First-principles data

Mg7Se5Te2 in R3m | DFT-r2SCAN | electron effective mass 0.22 m₀
GaSeS in Pmna | DFT-PBEsol (remark: doubtful: it relaxed to a cell whose proportions differ from the given one's by over 8%) | electron effective mass 0.44 m₀
ordered Rb0.5K0.5CO in Cmcm | DFT (LDA) | electron effective mass 0.64 m₀
Mg2PbCl6 in P-31m | DFT (LDA) | electron effective mass 0.83 m₀
La2FeAlO6 in C2/m, +3% biaxial strain in (001), no Poisson relaxation | DFT-r2SCAN (remark: doubtful) | electron effective mass 2.86 m₀
Cu3P in Pm-3m | revTPSS | electron effective mass 0.27 m₀
CaB2F8 in P-3m1, +1.6% biaxial strain in (0001), no Poisson relaxation | DFT (LDA) (remark: doubtful: it relaxed to a cell whose proportions differ from the given one's by over 8%) | electron effective mass 0.97 m₀
Pb3Sb2O8 in C2/m, +1.5% equibiaxial strain in (001) | r2SCAN+rVV10 | electron effective mass 0.40 m₀
Ga2B2N3As in Imm2, with the lattice vectors of Al2B2N3As | DFT-r2SCAN (remark: doubtful) | electron effective mass 0.90 m₀
C8H6I4 in P-1, pressure: 3 GPa | TASK | electron effective mass 2.17 m₀
C8H10N2O6 in P1, at 4.5 GPa | HSE06+D3 (remark: doubtful) | electron effective mass 3.19 m₀
ordered Hf0.75Zr0.25S2 in R-3m | GLLB-SC | electron effective mass 0.53 m₀
La2AgAuO4 in P-1, ε_[010] = +2%, uniaxial | DFT-HSE06 | electron effective mass 0.59 m₀
Te2Se in P6_3mc, ε_[0001] = -1.5%, uniaxial | r2SCAN+rVV10 | electron effective mass 0.11 m₀
AlN in F-43m, pressure: 9 GPa | DFT-HSE06 | electron effective mass 0.36 m₀
R-Nb2O5 in C2/m, +1.5% biaxial strain in the (100) plane, other dimensions held | r2SCAN+rVV10 | electron effective mass 0.73 m₀ [expt.: Nb2O5 (α): electron mass 4 m_e (oxygen-deficient, n-type, Seebeck effect)]
GeTiO3 in Amm2 | DFT (LDA) (remark: doubtful) | electron effective mass 1.16 m₀
LiNbO2 in P63/mmc | mTASK | electron effective mass 1.57 m₀
Sc2InAlN4 in Cm | DFT-PBEsol | electron effective mass 0.52 m₀
BaTi2O5 in Pnma, ε_[010] = +1.6%, uniaxial | DFT-r2SCAN | electron effective mass 2.35 m₀
C34H16 in P2_1/c, -0.75% equibiaxial strain in (001) | rVV10 | electron effective mass 1.24 m₀
Xe in Fm-3m, at 4 GPa | HSE06+D3 | electron effective mass 0.44 m₀
Zr2PdS6 in P-1, on the lattice of Ti2PdS6 | MS-B86bl (remark: doubtful: the gap is so narrow that the bands may be inverted) | electron effective mass 0.47 m₀
CF4 phase II, pressure: 1.5 GPa | DFT (LDA) | electron effective mass 1.34 m₀